First-principles data

formula & space group & system & functional & remark & result \\
\hline
rutile tin(IV) oxide & P42/mnm, No. 136 & indium-on-tin substitution (InSn), net spin moment: 1 μB for charge 0, 0 μB for charge -1 & HISS + one-dimensional multiphonon theory with HSE06 coupling & other routes probably dominate; such values missed their lab check badly, and real capture can be far faster & direct MPE electron capture cross section at 300 K (initial charge 0) 6.6e-24 cm² \\
regular Ge-Ge bond with added 2 H near the interface of GeO2 on Ge(001) & - & d_int = 1.1 Å (in Ge, from interface #1) & HISS & one site in one model; the passivant doesn't stay bonded at the defect; its depth differs with its charge; not checked against measurements & energy released on binding 2 free H atoms, EF = E_VBM of Ge 4.63 eV \\